Simulation summary

Ca2MgSe3 in Immm by TASK → hole effective mass (harmonic mean over directions) 0.502 mₑ, 50th-percentile optical transition energy 7.641 eV